First-principles data

Calculations on the band of the C-C stretch of CH3 bonded to C (mixed with the rock of CH3 bonded to C; bend of CH bonded to two C and Ru; one mode per cell) at the reacting site after the step N-H* + Ru(EtCp)(dmpd) → N-Ru(EtCp)* + Hdmpd (dmpd = 2,4-dimethylpentadienyl) on β-Si3N4(0001) with 6.0 NH2 and 6.0 NH per nm² (1.5 nm² cell) with DFT (PBEsol) (remark: such values missed their lab check in r2SCAN+rVV10; the product may have lower forms) yield a harmonic wavenumber of 960 cm-1.
With transition-state theory on HSE06-D3(BJ)//r²SCAN+rVV10 with a ωB97M-V cluster correction, we obtain for the reaction Si-H* + AlMe3 → Si-AlMe2* + CH4 (ligand exchange on a hydrogen-ended surface) on Si(110) with all top-layer Si atoms singly H-terminated (1.25 nm² cell) (remark: not checked against measurements) a log10 of the rate constant of crossing the barrier in s⁻¹ (from the adsorbed state, 300 °C) of 0.3 and a log10 of the rate constant of crossing the barrier in s⁻¹ (from the adsorbed state, 400 °C) of 2.2.
With ωB97X-D3(BJ), we obtain for the gas-phase TS for protolytic formation of Ta(CH3)2Cl3 from Ta(CH3)3Cl2 and HCl with release of CH4 (singlet path) a H-C distance (forming bond) of 1.52 Å and a H-C Mayer bond order (forming bond) of 0.26.
Calculations on H at an interstitial site in amorphous In-Hf-Zn oxide (In:Hf:Zn = 3:1:2 at. ratio) (mean over samples) with HISS (remark: a learned potential made the glass; the activation energy is too high, to judge by measurements on In-Ga-Zn oxides) yield a long-range migration barrier from the deepest site (charge +1) of 1.37 eV.
Calculations on Al at the coincidence interface of Ru(0001) with two sheets of graphene (most stable site, one solute atom per 0.82 nm², matched at 13:16 surface cells, rotated by 13.9°, graphene strained by -1% and -1%) with r²SCAN+rVV10 (remark: an idealized interface, with no sites tried inside the graphene) yield a shortest Al-Ru distance from the solute of 2.59 Å, a shortest Al-C distance from the solute of 3.04 Å, a Bader charge of the Al solute of 1.80 e and a Voronoi volume of the Al solute of 14.9 Å³.
With ωB97M-V/SMD//B3LYP-D4, we obtain for the first intermediate in the aqueous cleavage of the Si-B bond of SiF3-BH3⁻ (a cluster model of boron-doped silicon) by F⁻ (3 further explicit waters, etchant at 1 mol/L, associative path; at this point: adduct) (remark: continuum solvation is poor at so high a charge) a Si-B Wiberg bond order (bond to the leaving group) of 0.95, an intrinsic atomic orbital charge on the central Si of 1.70 e, an intrinsic atomic orbital charge on the leaving B of -0.85 e and a Si-O Wiberg bond order (new bond) of 0.61.
Calculations on the recoil ejection of Hf from the surface of hydroxylated m-HfO2(001) (7.6 bridging OH nm⁻²) (kick along the outward normal to the Hf atom, which has 6 Hf-O bonds to the surface and lies 1.70 Å below the highest atom, 1.06 nm² cell at 0 K) with r²SCAN molecular dynamics (remark: not checked against measurements) yield an outward kinetic energy left to the HfO(OH)2 once it has escaped (estimated after a recoil of 13.32 eV) of 0.89 eV, an outward kinetic energy left to the HfO(OH)2 once it has escaped (estimated after a recoil of 14.22 eV) of 1.56 eV, an outward kinetic energy left to the HfO(OH)2 once it has escaped (estimated after a recoil of 20.91 eV) of 7.36 eV and an outward kinetic energy left to the HfO2(OH) once it has escaped (estimated after a recoil of 34.85 eV) of 14.98 eV.
Calculations on SiH3N(CH3)2 adsorbed on Si-terminated C54 TiSi2(111) with 8.8 × 10¹⁴ atoms/cm² of predeposited Si (1.36 nm² cell) with RPBE//rev-vdW-DF2 (remark: the same calculation in rev-vdW-DF2 missed its lab check on clean surfaces; an adsorbed state may be short-lived; it binds differently on the clean surface) yield a change in adsorption energy from the clean surface (positive if weaker) of 0.21 eV.
With r²SCAN+rVV10, we obtain for the reaction SiH4(g) → SiH3* + H* (dissociative adsorption; SiH3 goes to the P atom and H to the In atom) at two top atoms that face each other across a trough (bare In and bare P) on clean InP(110) (1.47 nm² cell) (remark: charges from the smooth valence density) a Bader charge of the reacting In atom at the transition state of 0.94 e, a Bader charge of the reacting P atom at the transition state of -1.10 e, a Bader charge of the reacting Si atom at the transition state of 2.43 e and a Bader charge of the reacting H atom at the transition state of -0.43 e.
Calculations on the Cl(P) defect in gallium phosphide (GaP) (net spin 1 μB at charge +1 and 0 μB at charge 0) with HSE06 hybrid DFT (remark: one charge is never the lowest (negative U); such values missed their lab check) yield a relaxation energy (charge +1, from the geometry of charge 0) of 1.38 eV and a relaxation energy (charge 0, from the geometry of charge +1) of 0.56 eV.
With LC-ωPBE-D3(BJ)/SMD//B3LYP-D4, we obtain for Sn-O bond breaking by H3PO4(aq) in SnO2 modeled as a Sn(OH)3-OSn(OH)3 cluster (2 further explicit waters, etchant at 1 mol/L, a path on which the metal first binds the new group) (remark: this method missed its lab check; the change with temperature is unreliable; rough, as its top isn't a saddle; the metal has fewer neighbors than in many solids, so may react far more easily than its film; the metal may hold too few waters; ωB97M-V's barriers on metals are below measured ones; forms with a further bridge, which can be much lower, were left out) a log10 of the Eyring rate per bond in s⁻¹ (80 °C, 1 mol/L of etchant) of 5.4 and a log10 of the Eyring rate per bond in s⁻¹ (160 °C, 1 mol/L of etchant) of 6.9.
With r²SCAN on HSE06 geometries, we obtain for La(Zr)-Si(Hf) in HZO (HfZrO4) in Pc (polar orthorhombic phase, Hf and Zr in alternate (001) planes, charge 0, spin 1/2, about C1 symmetry, nucleus: O with 1 Hf at 1.99 Å, 1 Zr at 2.05 Å and 1 O at 2.19 Å, with the most spin) (remark: a lower, rearranged state exists) a quadrupole coupling eQVzz/h of ¹⁷O of -9.25 MHz and a net spin on the atom (in its Voronoi cell) of 0.561 electrons.
With r²SCAN molecular dynamics, we obtain for a lattice C atom given an initial recoil energy in silicon carbide (SiC) in P6_3mc (4H polytype, on one of the polytype's inequivalent sites, bonded to 4 Si, 192-atom cell at 0 K, kicked along [0.01 0.04 -0.05 1], 69° from pointing at a bonded neighbour, on a line that passes 0.1 Å from the Si atom 3.1 Å ahead) (remark: not checked against measurements; from the kinematics of one head-on collision with a free atom) a minimum H ion energy to give the threshold recoil (for any lasting damage) of 226 eV, a minimum He ion energy to give the threshold recoil (for any lasting damage) of 86.0 eV, a minimum B ion energy to give the threshold recoil (for any lasting damage) of 64.7 eV, a minimum F ion energy to give the threshold recoil (for any lasting damage) of 68.0 eV, a minimum Ar ion energy to give the threshold recoil (for any lasting damage) of 90.7 eV and a minimum As ion energy to give the threshold recoil (for any lasting damage) of 135 eV.
Calculations on an O atom (bonded to 2 Ga and 1 Zn; 3.06 Å from the defect) at an O vacancy (charge 0; the missing O was bonded to 2 Ga and 1 Zn; nearest metals Ga at 1.5 Å, Ga at 1.6 Å, Zn at 2.3 Å, Zn at 3.3 Å and Ga at 3.6 Å) in amorphous ternary oxide containing gallium and zinc in a mole ratio of 1 to 1 with r2SCAN meta-GGA (remark: not checked against measurements; a learned potential made the glass; with the core hole its sign may differ) yield an initial-state O 1s binding-energy shift (relative to its element's mean in the defect-free film) of 0.35 eV and an initial-state O 1s binding-energy shift (relative to the same atom without the defect) of 0.23 eV.
Calculations on the loss of one Cl atom from adsorbed RhCl(CO)2 to the Rh(211) surface, leaving Rh(CO)2* and Cl*, at a CH3 precoverage of 7.5 per nm² (1.07 nm² cell) with harmonic transition-state theory on rev-vdW-DF2 (remark: this method missed its lab check on clean surfaces' barriers; the barrier may be too high, as the path starts above the reactants' lowest state; the saddle has no imaginary mode on a rigid slab; may be too fast, as any rise to the separated fragments isn't counted) yield a log10 of the reaction probability per collision from the gas (300 °C, if the layer doesn't block it) of 0.0.
With PBEsol on r²SCAN+rVV10 geometries, we obtain for a shorted capacitor of polar (Pca21) HfO2 (001) between W(110) electrodes (8 cation planes thick, bcc W strained to fit the film, abrupt single-domain model, polarization counted from cubic fluorite, with 1 O removed for each outermost cation at its top interface, polarized toward the top interface) (remark: not checked against measurements) a shift of the top interface's electron barrier from the stoichiometric interface's of -1.47 eV.
With r²SCAN on HSE06 geometries, we obtain for As(N)-Zn(Ga) in gallium nitride (GaN) (charge 0, spin 1/2, about Cs symmetry, nucleus: N with 3 Ga at 1.92 to 1.93 Å and 1 Zn at 1.96 Å, 3.27 Å from the atom with the most spin) a quadrupole coupling eQVzz/h of ¹⁴N of -0.70 MHz and a net spin on the atom (in its Voronoi cell) of 0.070 electrons.
Calculations on the Si(Ga) defect in indium gallium zinc oxide (ZnInGaO4) in R3m (ordered model, charge +1, no free-carrier scattering, 1e20 defects/cm³) with r²SCAN + T-matrix and Boltzmann transport (remark: this method missed its lab check on dopants that give free carriers; the defect's scattering is probably a little low; the real, disordered material conducts heat much less well) yield a mean phonon-defect scattering rate from the force-constant change alone (0.5 THz) of 0.0025 ns⁻¹.
With ωB97M-V//ωB97X-D3(BJ), we obtain for the reaction of Si(OCH3)4 with HBr to form SiBr(OCH3)3 and CH3OH in the gas phase a Eckart tunneling factor at the highest transition state (100 °C) of 1, a Eckart tunneling factor at the highest transition state (200 °C) of 1, a Eckart tunneling factor at the highest transition state (300 °C) of 1 and a Eckart tunneling factor at the highest transition state (400 °C) of 1.
Calculations on the band of the symmetric C-H stretch of CH3 bonded to N (4 modes per cell) at the reacting site after the step Hf-O-H* + SiH(NMe2)3 → Hf-O-SiH(NMe2)2* + HNMe2 (earlier: HfCl4 binds at O-H and loses Cl as HCl, then H2O replaces the grafted group's Cl with OH, releasing HCl (three times)) on (101)-oriented alpha-cristobalite SiO2 with 4.9 Q3 Si-OH surface sites per nm² (1.6 nm² cell) with DFT (PBEsol) (remark: not checked against measurements; the product may have lower forms) yield an infrared intensity (per cell, field normal to the surface) of 97 km/mol.
With PBEsol on r²SCAN geometries, we obtain for the Na(i) defect in zirconium disilicide (ZrSi2) in Cmcm (remark: not checked against measurements; it pushes an atom of Si off its site) a solution energy (against bulk Na) of 4.49 eV.
With r²SCAN on HSE06 geometries, we obtain for Ti(Mg)-H(i) in magnesium oxide (MgO) (charge 0, spin 1/2, about Cs symmetry, nucleus: Ti with 1 H at 1.62 Å and 6 O at 2.15 to 2.18 Å, part of the defect and with the most spin) (remark: not checked against measurements) a quadrupole coupling eQVzz/h of ⁴⁷Ti of 43.6 MHz.
With rev-vdW-DF2, we obtain for the reaction ScCp3(g) + 1/2 Si2H6(g) → ScSi(s) + 3 CpH(g) (remark: this method missed its lab check, putting depositions too far uphill) an electronic reaction energy of 1.32 eV, a reaction free energy with each gas at 1 bar (200 °C) of 0.26 eV, a reaction free energy with each gas at 1 bar (300 °C) of 0.03 eV and a reaction free energy with each gas at 1 bar (400 °C) of -0.20 eV.
With CCSD(T)//ωB97X-D3(BJ), we obtain for gaseous GaCl2(NC4H8) (name: dichloro(pyrrolidino)gallium) a vertical ionization energy of 8.80 eV.